Q: What does optB88-vdW//rev-vdW-DF2 give for *CH₂C(OH)CHCO → *CH₂C(O)CHCO + *H over Ru(0001) (remark: the same calculation in rev-vdW-DF2 missed its lab check)?
A: The activation barrier from the adsorbed reactant is 0.51 eV and the energy of the transition state relative to the gas-phase reactant is -2.86 eV.

Q: What does transition-state theory on rev-vdW-DF2//r2SCAN+rVV10 give for the reaction SiH3CH3(g) → SiH2CH3* + H* (dissociative adsorption) at the two atoms of one dimer (bare Ge and bare Ge) on clean Si(001)-2×1, with its top layer of Ge (2.36 nm² cell) (remark: r2SCAN+rVV10 missed its lab check on barriers)?
A: The log10 of the rate constant of crossing the barrier in s⁻¹ (from the adsorbed state, 800 °C) is 9.1 and the log10 of the rate constant of crossing the barrier in s⁻¹ (from the adsorbed state, 1000 °C) is 9.6.

Task: estimate the scalar-relativistic r2SCAN result for an isolated pair of neutral Fe and Te atoms (lowest electronic state found, spin-unrestricted).
Answer: net number of unpaired spins (0.3 Å apart) 0.00, net number of unpaired spins (0.35 Å apart) 4, net number of unpaired spins (0.4 Å apart) 0.00, net number of unpaired spins (0.45 Å apart) 2, net number of unpaired spins (0.5 Å apart) 2 and net number of unpaired spins (0.6 Å apart) 2

Task: estimate the ωB97M-V//r2SCAN+rVV10 result for the reaction O-GaMe2* + O → O-GaMe(CH2)* + OH (hydrogen abstraction by a radical; following O-H* + GaMe3 → O-GaMe2* + CH4; the grafted Ga is bonded to one O and one OH of the surface) on hydroxylated β-Ga₂O₃(010) with 5.8 terminal and 5.8 bridging OH/nm² (periodic surface cell, 1.37 nm²) (remark: not checked against measurements).
Answer: adsorption energy before reaction (negative if bound) -0.26 eV and reaction energy (from the separated reactants to the separated products) -0.13 eV

Task: estimate the HSE06 ΔSCF on r2SCAN+rVV10 geometries result for an F atom (bonded to B) of intact adsorbed BF3 on 4H-SiC(0001) surface whose top silicon atoms each carry one chemisorbed OH (surface coverage 1.02 nm⁻²) (remark: not checked against measurements; an idealized termination).
Answer: core-level F 1s binding-energy shift (relative to F bonded to B in gaseous BF3) -3.85 eV

Q: What does r2SCAN+rVV10 give for the reaction O(surface) + 2 HF(g) → 2 F(surface) + H2O(g) on initially clean monoclinic HfO₂(1̄11) with 10.7 O per nm² each replaced by 2 F (1.31 nm^2 surface supercell) (remark: not checked against measurements; a rebuilt layer, which a real surface needn't reach)?
A: The mean reaction energy (from zero up to this coverage) is -1.69 eV and the mean reaction energy (from 6.9 per nm² up to this coverage) is -1.28 eV.

Task: estimate the HSE06 on r2SCAN geometries result for the Ia-3 phase of In₂O₃ in which tin substitutes for 6.25% of the indium atoms (1.9×10²¹ dopants per cm³) (charge-neutral periodic doping, site bonded to 6 oxygen atoms, cell fixed to the undoped r2SCAN lattice, dopant site symmetry -3, no spin-orbit interaction) (remark: not checked against measurements).
Answer: calculated band gap of the undoped host 2.587 eV

Task: estimate the rev-vdW-DF2 result for O adatom on clean Au(111) (coverage of 0.86 nm⁻²) (remark: the real surface's reconstruction is left out).
Answer: shortest bond from adsorbate O to surface Au 2.14 Å

Q: What does r2SCAN-D4//ωB97X-D3(BJ) give for gaseous B(OH2) (name: aquaboron) (remark: not checked against measurements; the neutral has a lower form)?
A: The vertical ionization energy is 6.77 eV, the adiabatic ionization energy is 6.50 eV and the adiabatic electron affinity (the anion is in loosely held pieces) is 5.62 eV.

Q: What does transition-state theory on optB88-vdW//r2SCAN+rVV10 give for the reaction MoOF4 → MoOF3* + F* on amorphous WO₃ with 4.1 OH/nm² (model of the native oxide on W) (1.46 nm² supercell, gas pressure 10 Pa) (remark: r2SCAN+rVV10 missed its lab check on sticking probabilities; one patch of a glass that a learned potential made; other bonds change too; with estimated vibrations)?
A: The log10 of the rate constant of the reaction from the adsorbed state in s⁻¹ (250 °C) is 8.7.

Q: What does transition-state theory on HSE06-D3(BJ)//r2SCAN+rVV10 give for the reaction O-[C3H9Si]* + MoO2Cl2 → O-MoOCl2(O[C3H9Si])* at a full inhibitor layer of (diethylamino)trimethylsilane (bound by SiMe3(NEt2) + H* → SiC3H9* + C4H11N; 2.8 per nm²) on a-SiO₂ (4.1 OH/nm²) (1.45 nm² supercell, gas pressure 10 Pa) (remark: not checked against measurements; one patch of a glass that a learned potential made; the product can fall back, so it assumes a further step that takes 1 s; the slab has a lower form; with estimated vibrations)?
A: The log10 of the net rate per site in s⁻¹, ignoring competing reactions (250 °C) is -12.0, the log10 of the net rate per site in s⁻¹, ignoring competing reactions (400 °C) is -12.6 and the log10 of the net rate per site in s⁻¹, ignoring competing reactions (550 °C) is -12.9.

Task: estimate the r2SCAN-D4//ωB97X-D3(BJ) result for dissociative electron capture by gaseous Sn(SiH₃)₃ to form the Sn(SiH₃)₂⁻ anion and neutral SiH₃ (remark: not checked against measurements).
Answer: thermochemical threshold energy at 0 K -0.09 eV

Task: estimate the scalar-relativistic r2SCAN result for a pair of neutral F and K atoms in vacuum (energetically lowest electronic state obtained).
Answer: highest occupied orbital energy (0.125 Å apart) -3.80 eV, highest occupied orbital energy (0.15 Å apart) -4.02 eV, highest occupied orbital energy (0.2 Å apart) -4.30 eV, highest occupied orbital energy (0.25 Å apart) -4.40 eV, highest occupied orbital energy (0.3 Å apart) -4.43 eV and highest occupied orbital energy (0.35 Å apart) -4.62 eV

Q: What does RPBE on r2SCAN geometries give for the recoil ejection of F from the surface of (100)-oriented TiN with 5.6 × 10¹⁴ fluorine atoms/cm² added to its bare surface (momentum imparted along the outward normal to the topmost atom, F, held to the surface by 1 F-Ti bond, 0.71 nm² surface cell at 0 K) (remark: not checked against measurements)?
A: The frozen-atom removal energy (to take neutral F far away with every atom frozen) is 5.67 eV.

Q: What does ωB97M-V//ωB97X-D3(BJ) give for I atom elimination from WI₆ upon gas-phase electron capture to leave the WI₅⁻ anion (remark: not checked against measurements; far from the other functionals; the neutral has a lower form)?
A: The thermochemical threshold energy at 0 K is -3.78 eV.

Q: What does r2SCAN+rVV10 give for isolated Ru atom on substrate-free 1H-WSe₂ single layer with a same-side Se vacancy pair on nearest-neighbour sites of the upper face (adsorbed from above)?
A: The Bader charge of Ru is -0.06 e, the Hirshfeld moment of Ru is 1.76 μB, the net spin moment is 2 μB, the shortest Ru-W distance is 2.49 Å and the shortest Ru-Se distance is 2.77 Å.

Q: What does r2SCAN + Landauer transport give for the asymmetric 43.2° grain boundary (5 -8 4)/(-10 -2 1) (Σ35) in fluorite PtAl2 (remark: this method missed its lab check on pure metals' clean boundaries; may depend on the cell's size)?
A: The specific resistance is 0.873 fΩ m², the mean electron reflection probability (incident from the (5 -8 4) grain) is 44.3 %, the mean electron reflection probability (incident from the (-10 -2 1) grain) is 45.0 % and the Landauer conductance per area is 0.5107 ×10¹⁵ S/m².

Q: What does DFT (r2SCAN) give for an O vacancy (charge +1; the missing O was bonded to 1 Ga and 2 Zn; nearest metals Ga at 1.8 Å, Zn at 2.0 Å, Zn at 2.4 Å, Zn at 3.5 Å and Zn at 3.7 Å) in amorphous mixed oxide of indium, gallium and zinc in the atomic proportions 1:1:2 (remark: not checked against measurements; a learned potential made the glass; this form is never the stable one in HSE06)?
A: The standard deviation of the whole ESR pattern from In, Ga and H hyperfine splittings is 57.8 mT, the standard deviation of the whole ESR pattern from In, Ga and H hyperfine splittings (without the nucleus that adds most) is 9.8 mT and the participation ratio of the spin (as a share of a cell of about 160 atoms) is 0.049.

Task: estimate the LAK on r2SCAN geometries result for a Ga atom (bonded to 5 O; 3.88 Å from the defect) at an O vacancy holding one H (charge -1; as H on metal; the missing O was bonded to 2 Ga and 1 Zn; nearest metals Ga at 1.2 Å, Ga at 1.8 Å, Zn at 2.5 Å, Ga at 3.3 Å and Ga at 3.3 Å) in amorphous Ga-Zn-O with Ga:Zn = 5:1 (remark: such values missed their lab check; a learned potential made the glass; metals trap two of the electrons, and in HSE06 such forms are almost never as stable as charge +1).
Answer: quadrupole coupling C_Q of ⁷¹Ga 9.0 MHz

Task: estimate the scalar-relativistic r2SCAN result for a pair of neutral Nb and Au atoms in vacuum (energetically lowest electronic state obtained).
Answer: energy of the next electron configuration found above the lowest (0.35 Å apart) 0.61 eV, energy of the next electron configuration found above the lowest (0.4 Å apart) 0.19 eV, energy of the next electron configuration found above the lowest (0.45 Å apart) 0.49 eV, energy of the next electron configuration found above the lowest (0.5 Å apart) 0.53 eV, energy of the next electron configuration found above the lowest (0.6 Å apart) 0.01 eV and energy of the next electron configuration found above the lowest (0.7 Å apart) 0.47 eV

Q: What does r2SCAN + T-matrix and Boltzmann transport give for the point defect F_O in monoclinic ZrO₂ in P2₁/c, monoclinic (threefold-coordinated O site, +1 charge state, free-carrier scattering neglected, directionally averaged) (remark: this method missed its lab check on dopants that give free carriers; the defect's scattering is probably a little low; the host's anharmonic force constants fit less well than usual)?
A: The threshold defect concentration (lowering the lattice thermal conductivity at 300 K by 10%) is 3.6e+20 cm⁻³.

Task: estimate the transition-state theory on optB88-vdW//r2SCAN+rVV10 result for the reaction N-H* + Ge2H6 → N-GeH3* + GeH4 on amorphous Si3N4 with 4.3 NH2 and 4.3 NH per nm² (1.16 nm² cell, gas at 10 Pa) (remark: not checked against measurements; its edge-sharing tetrahedra may be unusually reactive; one patch of a glass that a learned potential made; the slab has a lower form).
Answer: Arrhenius activation energy of desorption of the gaseous product (250 °C) 0.26 eV and log10 of the rate constant of desorption of the gaseous product in s⁻¹ (250 °C) 12.0

Q: What does ωB97M-V/SMD//B3LYP-D4 give for the aqueous cleavage of the Si-O bond of Si((CH2)3NH2)(OH)2-OSiH3 (a cluster model of a low-k film or a silane's monolayer) by OH⁻ (plus 3 explicit H2O, etchant conc. 1 M, proceeding associatively) (remark: this method missed its lab check; the change with temperature is unreliable)?
A: The Gibbs energy barrier at 80 °C (largest rise from the reactants or any minimum reached first) is 65.1 kJ/mol and the log10 of the Eyring rate per bond in s⁻¹ (80 °C, 1 mol/L of etchant) is 3.2.

Q: What does optB88-vdW//rev-vdW-DF2 give for CHC(CF₃)O_ads on rhodium (111) (remark: the same calculation in rev-vdW-DF2 missed its lab check)?
A: The formation energy (against CH4(g), H2O(g), HF(g) and H2(g)) is 4.55 eV.

Q: What does r2SCAN+rVV10 give for the reaction GeH4(g) → GeH3* + H* (dissociative adsorption) at the two atoms of one dimer (bare Si and bare Si) on clean (2×1)-reconstructed Si₀.₇₅Ge₀.₂₅(001) (periodic surface cell, 2.41 nm²) (remark: one random arrangement of the alloy)?
A: The length of the new Ge-Si bond in the product is 2.37 Å and the length of the new H-Si bond in the product is 1.49 Å.

Task: estimate the DFT (r2SCAN) result for a Ge vacancy near the interface of SiO2 on Si0.75Ge0.25(001) strained to Si (7.7 Å into the Si0.75Ge0.25 from interface 1, at a site bonded to 1 Ge + 3 Si, Fermi level at the VBM of Si0.75Ge0.25, against Ge) (remark: one site in one model; not converged with the cell's size; not checked against measurements).
Answer: formation energy (charge -1) 3.84 eV and formation energy (charge -2) 4.29 eV

Task: estimate the RPBE result for CoSi2 in Fm-3m (fluorite-type structure, in shear on (111) along [-1-12], other stresses relaxed) (remark: the same calculation in r2SCAN missed its lab check; in r2SCAN an instability sets in before the peak).
Answer: ideal shear strength (first peak of the true stress) 16.5 GPa

Task: estimate the DFT (r2SCAN) result for an O atom (bonded to 3 In and 1 Zn; 3.29 Å from the defect) at an O vacancy (charge 0; the missing O was bonded to 3 In; nearest metals In at 1.8 Å, In at 1.8 Å, In at 3.0 Å, In at 3.2 Å and In at 3.5 Å) in amorphous In-Ga-Zn oxide (In:Ga:Zn = 10:1:1) (remark: not checked against measurements; a learned potential made the glass; with the core hole its sign may differ).
Answer: initial-state O 1s binding-energy shift (relative to its element's mean in the defect-free film) 0.41 eV and initial-state O 1s binding-energy shift (relative to the same atom without the defect) -0.09 eV

Q: What does PBEsol on r2SCAN+rVV10 geometries give for perovskite-phase SrTiO₃ with La occupying 1 of the Sr sites and Al occupying 1 of the Ti sites in 4 formula units (lowest arrangement found, (111) film at +2% biaxial strain, space group P1, pseudocubic axes a ≤ b ≤ c) (remark: not checked against measurements; for one orientation of the dopants)?
A: The mean Born effective charge of O along a is -2.89 e, the mean Born effective charge of O along b is -2.93 e and the mean Born effective charge of O along c is -2.95 e.

Q: What does HSE06 on r2SCAN geometries give for an O atom (bonded to 2 In and 1 Ga; 1.62 Å from the defect) at interstitial H (charge -1; as a hydroxyl; nearest metals Ga at 2.4 Å, In at 2.7 Å, In at 2.8 Å, In at 2.8 Å and In at 3.2 Å) in amorphous In-Ga-O with In:Ga = 2:1 (remark: such values missed their lab check; a learned potential made the glass; it may ionize in a larger cell; metals trap two of the electrons, and in HSE06 such forms are almost never as stable as charge +1)?
A: The quadrupole coupling C_Q of ¹⁷O is 2.31 MHz.

Task: estimate the RPBE//rev-vdW-DF2 result for CCCC* dissociation into CCC* and C* on the Al/Ni-terminated NiAl(110) surface.
Answer: activation barrier from the adsorbed reactant 1.51 eV

Q: What does r2SCAN with half a core hole give for an O atom (neighbours Ga at 1.84 Å (which has 5 O), In at 2.10 Å (5 O), In at 2.14 Å (6 O)) in amorphous In-Ga-O with In:Ga = 1:1 (defect-free quenched configuration #2, spectral broadening 1 eV, measured ZnO peak used as the energy calibration standard) (remark: not checked against measurements; a learned potential made the glass)?
A: The peak cross-section of the O K-edge absorption (1st of 3 peaks) is 1.08 Mb, the peak cross-section of the O K-edge absorption (2nd of 3 peaks) is 1.07 Mb and the peak cross-section of the O K-edge absorption (3rd of 3 peaks) is 0.74 Mb.